reaction Co(CO)<sub>3</sub>(NO)* → Co(CO)<sub>3</sub>* + NO* on Al/Co-terminated CoAl(110) precovered with 2.2 CH<sub>3</sub>CH(CH<sub>2</sub>)CH<sub>3</sub> per nm², 0.91 nm² cell by harmonic transition-state theory on r²SCAN+rVV10//rev-vdW-DF2 (remark: the same calculation in rev-vdW-DF2 missed its lab check on clean surfaces' barriers; an adsorbed state may be short-lived; it may split as it lands; the layer rearranges into a higher form than its reference, and a lower one may exist; the barrier may be far too high, as the top wasn't joined to the reactant; no saddle, as the path falls straight to the products; the slab's lower magnetic state isn't used; may be too fast, as any rise to the separated fragments isn't counted) → log10 of the rate constant of the forward reaction in s⁻¹ at 200 °C 7.4, log10 of the rate constant of the forward reaction in s⁻¹ at 300 °C 8.3, log10 of the rate constant of the forward reaction in s⁻¹ at 400 °C 8.8
a-Al<sub>2</sub>O<sub>3</sub> on bixbyite-type In<sub>2</sub>O<sub>3</sub>(001), O atom (bonded to 1 H at 0.98 Å and 3 In at 2.27 to 2.30 Å; bonded to the added H; 2.8 Å into the bixbyite In2O3 from the interface) at Hf on In's site with added H (charge +2; 3.6 Å into the bixbyite In2O3 from the interface) in a stack by HSE06 ΔSCF (remark: atoms' shifts narrowly missed their lab check; one small model of the interface) → core-level O 1s binding-energy shift (relative to the mean line inside the bixbyite In2O3 without the defect) 2.60 eV
silver (Ag) (Fm-3m), in tension along [100], other stresses relaxed by r2SCAN (remark: past the first instability in r2SCAN) → volume change at 27.5% tensile strain 12.5 %, volume change at 30% tensile strain 14.3 %, volume change at 32.5% tensile strain 16.0 %, volume change at 35% tensile strain 17.8 %, volume change at 37.5% tensile strain 19.6 %, volume change at 40% tensile strain 21.5 %
2-atom Mg cluster adsorbed on Si(111) whose top Si atoms each carry one CH<sub>3</sub>, unreacted with the surface by PBEsol (remark: the same calculation in r2SCAN+rVV10 missed its lab check) → E(heaped or upright) − E(flat-lying) 0.06 eV
rutile SnO2 (P42/mnm), Ta on Sn's site next to Zn on Sn's site, charge +1, spin 1, about C1 symmetry, nucleus: Sn with 6 O at 2.03 to 2.07 Å, 4.7 Å from the atom with the most spin by r²SCAN on HSE06 geometries (remark: the isotropic part lacks core polarization) → a<sub>iso</sub>(¹¹⁹Sn) 22.3 MHz, anisotropic part (A∥ − a)/2 of the ¹¹⁹Sn hyperfine interaction 0.17 MHz
hexagonal gallium nitride, Ca-Ca pair (Ca<sub>Ga</sub>–Ca<sub>Ga</sub>), in its lowest form at each charge by r2SCAN (remark: not checked against measurements) → relaxation volume at charge -1, Fermi level at the top of the valence band 21.9 Å3, defect relaxation volume in charge state -1 at E<sub>F</sub> = E<sub>CBM</sub> 16.2 Å3, dΔE_f/dε for (001) in-plane biaxial strain (positive in tension), q = -1, ε<sub>F</sub> = 0 at the VBM -488 meV/%, strain derivative of the defect formation energy for uniaxial stress along [100] (tensile strain positive), charge state -1, E<sub>F</sub> at the VBM, minimum over defect orientations -167 meV/%, upper limit over orientations of the formation energy vs. tensile strain slope, uniaxial stress along [100], charge -1, Fermi energy at the valence band edge -164 meV/%
bare β-Ga2O3(010), surface O atom (bonded to 4 Ga; 1.6 Å below the adsorbate-free surface's top heavy atom) beside reacted AsH3 (split into AsH2 (on Ga) and H (on O)), coverage 0.73 per nm² by r²SCAN+rVV10 (remark: the surface is metastable, as it has a lower form; other products may be lower) → shortest O–Ga bond 1.92 angstrom, longest O–Ga bond 2.14 angstrom
thermal ALD of ZrSi2 on Si-terminated ZrSi2(021) (axes c < a < b) from Zr(CH3O)(MeCp)2(CH3), then Si2Cl6, then H2, doses: 10 Pa for 2 s then 100 Pa for 10 s then 100 Pa for 10 s, with 5 s purges by a mean-field microkinetic model on r²SCAN+rVV10//rev-vdW-DF2 (worse than guessing on published processes) (remark: this model missed its lab check; the model has no sink for the precursor's carbon, so any that stays limits growth; saturation is unsure, as dense layers rebuild the surface; no growth of ZrSi2, with solid ZrO2 favoured; that may be false, as this functional puts deposition too far uphill) → net Si growth per cycle at 400 °C 0.00 atoms/nm², net Zr growth per cycle at 400 °C 0.00 atoms/nm²